## orthorhombic Sb2Se3 (Pnma), O on Se's site, on the 4c site with 3 Sb neighbours at a mean 2.76 Å
r²SCAN+rVV10 results
QTAIM charge of the O atom with the defect in the 0 charge state: -1.24 e

## Ge4Se3S (P-1), interstitial O, an ordered alloy
r²SCAN+rVV10 results
QTAIM charge of the O atom with the defect in the 0 charge state: -1.26 e
QTAIM charge of the O atom with the defect in the -2 charge state: -1.30 e